Simulation summary

- TiNbW2C3 [P2/m], superlattice period 2 + 2: r2SCAN mean bond length at the Ti site for 5-fold coordination 2.161 Å, mean bond length at the Nb site for 5-fold coordination 2.201 Å